Calculated properties

DFT-PBEsol gives a Hf dopant on a Ta site (Hf_Ta) in tantala (space group Pmmn, no. 59) (12.5% Hf) a lattice constant a of 3.859 Å, a lattice constant b of 13.09 Å, a lattice constant c of 3.883 Å, a mean distance from the doped site to its 6 nearest neighbours of 2.059 Å and a change in volume per atom of 1.337 %.